Computed values

Zr2Ir4ZnAl in No. 139 / DFT-r2SCAN / volume 15.7 Å³/atom
ordered Zr2.875Ti0.125O3N2 in No. 25 / r2SCANh / volume 14.1 Å³/atom
LiSm2CuO2Se2 in No. 115 / DFT-r2SCAN / volume 17.2 Å³/atom
Cs4Hf5O12 in No. 164 / r2SCAN+rVV10 / volume 16.7 Å³/atom
Tl5Bi3O in I4/mcm / r2SCAN+rVV10 / volume 28.6 Å³/atom
HfTi2O6 in No. 150 / r2SCAN+rVV10 / volume 10.8 Å³/atom
Sc2TeS2 in No. 43 / DFT-r2SCAN / volume 24.1 Å³/atom
BiGeSe2I in No. 12 / r2SCAN+D4 / volume 30.5 Å³/atom
WMo2C3 in P-6m2 / DFT-r2SCAN / volume 10.4 Å³/atom
Ta4HgSe2 in No. 139 / r2SCAN+rVV10 / volume 20.2 Å³/atom
Ge2As4S9F2 in No. 12 / HSE06+D3 / volume 23.0 Å³/atom
ordered Zr0.5Ti0.5N in No. 166 / DFT-PBEsol / volume 10.6 Å³/atom
KZr2NiIr3PdAl2SbAs in P3m1 / DFT-r2SCAN / volume 18.8 Å³/atom
Na2Hf6Ga3N4 in No. 156 / r2SCAN+rVV10 / volume 16.0 Å³/atom
SrMg6Zn3 in No. 11 / DFT-r2SCAN / volume 22.1 Å³/atom
CsBa2AgHg2Te2Se2F2 in No. 8 / r2SCAN+rVV10 / volume 28.7 Å³/atom
Ta4W5Re3C8N4 in No. 44 / DFT-r2SCAN / volume 10.4 Å³/atom
Sr3Ru8Sb8 in No. 123 / DFT-r2SCAN / volume 23.7 Å³/atom
ordered SiSe0.25S1.75 in No. 66 / r2SCAN+rVV10 / volume 24.7 Å³/atom
zinc pyroarsenate (Zn2As2O7) in No. 15 / DFT-r2SCAN / volume 12.4 Å³/atom
RbZn4SbTe3O16 in No. 10 / DFT-r2SCAN / volume 13.5 Å³/atom
BaSc4Ir4 in No. 129 / DFT-r2SCAN / volume 20.6 Å³/atom
Ni9MnO10 in No. 12 / r2SCAN+U / volume 9.3 Å³/atom
FeGaAlSe4 in No. 16 / DFT-r2SCAN / volume 24.2 Å³/atom